cubic CuInSn (F-43m) was studied in DFT (LDA), where its DOS near E_F (about ±0.2 eV) equals 0.349 states/eV per atom, its ⟨v_F⟩ equals 11.80 10⁵ m/s, its Hill-averaged shear modulus G_H equals 27.09 GPa, its aggregate Young's modulus Y (VRH) equals 73.29 GPa, its C11 equals 126.5 GPa and its C12 equals 61.11 GPa.